* Rb₂AlH₃ in P6₃mc: DFT (r2SCAN) net spin moment 0.00 μB/atom
* GdNiO3 in Pnma: DFT (r2SCAN) O₂ release energy 2.67 eV per molecule, weight fraction released as O₂ in the first step 3.0 %